Calculated properties

We ran GGA-PBEsol on Zr substituting for Ti in TiNb5 [C2/m] (1 in 4) and found that its density of states within about 0.4 eV of the Fermi level is 1.435 states/eV per atom.